Simulation summary

Hf₃N₄ (No. 63) by r2SCAN -> magnetic moment per atom 0.00 μ_B/atom
Ag₁₆GaAl₁₅Te₈Se₂₄ (No. 1) by HSEsol -> calculated band gap with SOC 1.96 eV, ρ 5.24 g/cm³, E_hull (compound itself excluded from the hull) 17 meV per atom
MnIr₂ (No. 65) by r2SCAN -> V/N 13.8 Å³ per atom
AgNb₈Mo₃O₃₀(O₂) (No. 1), (100) surface plane by r2SCAN -> surface formation energy 0.39 J/m^2
SrAuIn (Pnma) by r2SCAN -> B0 55 GPa
RbBrF₄ (No. 140) by r2SCAN+U -> degree of elongation of the equilibrium particle shape 1.391, Wulff shape flatness 1, proportion of the equilibrium particle surface occupied by the dominant facet type 57 %, area-weighted mean surface energy from the Wulff construction 0.16 J/m^2, formation energy E_f of 5 nm NPs -1.727 eV/atom, equilibrium crystal shape (ECS) sphericity Ψ 0.89
ScInSn (No. 63) by r2SCAN+rVV10 -> V/N 22.9 Å³ per atom
Sc2TiO5 (Cmcm) by HSE06 -> electron Fermi-surface complexity factor calculated with the HSE06 hybrid functional 3.8, HSE06 conduction-band effective mass in the light-mass direction 1.89 mₑ, effective mass m* of electrons along the axis of largest mass from the HSE06 hybrid functional 10.18 mₑ, smallest HSE06 direct gap between the first and second conduction bands near the band edge 0.00 eV, assured Nv*K* for electrons (HSE06) 3.1, assured electron density-of-states effective mass (HSE06) 7.25 mₑ
PdTe₅ (No. 10) by r2SCAN -> B0 34 GPa
(112̄0)-oriented ZnAl₁₀O₁₆ surface (No. 160) by band alignment in G0W0 (on r2SCAN's bands) -> IP (G0W0, most stable surface) 9.35 eV, depth of the G0W0 conduction band minimum below the vacuum level at the most stable surface 1.39 eV
Na2In2GeSe6 (Cc), start: r²SCAN by G0W0 from r2SCAN -> lowest direct r2SCAN+G0W0 bandgap 3.06 eV, difference between the direct and fundamental band gaps (G0W0 from r2SCAN) 0.00 eV; vs measured: band gap = 2.47 eV (monoclinic)
Sm₂ZnSb₄ (No. 115) by r2SCAN+rVV10 -> formation energy per atom -0.86 eV/atom
GdFeNi₄ (No. 65) by r2SCAN -> B0 153 GPa
(101̄4)-oriented ZrTaC₂ surface (No. 166) by PET-MAD, on structures that it relaxed and DFT didn't (remark: on (10−14), with the saddle 0.39 eV below the gas) -> dissociative adsorption barrier of gas-phase H₂O (MLIP, on MLIP-relaxed structures) 0.00 eV
GdMg (P4/mmm) by r2SCAN -> modulus of rigidity (G) 24 GPa, Young's modulus of elasticity 61 GPa
chalcopyrite AgGaTe₂ by r2SCAN+rVV10 -> degree of elongation of the equilibrium particle shape 1.13, Wulff shape flatness 1, proportion of the equilibrium particle surface occupied by the dominant facet type 46 %, area-weighted mean surface energy from the Wulff construction 0.42 J/m^2, formation energy E_f of 5 nm NPs -0.199 eV/atom, equilibrium crystal shape (ECS) sphericity Ψ 0.93